DFT results

Q: What does LAK on r2SCAN geometries give for an O atom (neighbours Ga at 1.84 Å (which has 4 O), In at 2.17 Å (6 O), In at 2.19 Å (3 O); 2.91 Å from the defect) at an O vacancy holding one H (charge 0; as H on metal; the missing O was bonded to 2 In and 1 Zn; nearest metals In at 2.1 Å, Zn at 2.2 Å, In at 2.4 Å, Ga at 3.1 Å and Ga at 3.8 Å) in low-density a-InGaZnO₄ (ρ = 4.75 g/cm³) (remark: a learned potential made the glass; it may ionize in a larger cell; this form is never the stable one in HSE06)?
A: The s-channel spin population in the atom's projector augmented-wave sphere is 0.013 electrons and the l = 1 projected spin population in the atom's PAW augmentation sphere is 0.045 electrons.